When monoclinic ordered SrTe0.8Se0.2 [C2/m] is calculated with hybrid DFT (HSE06), the volume per atom is 36 A^3/atom.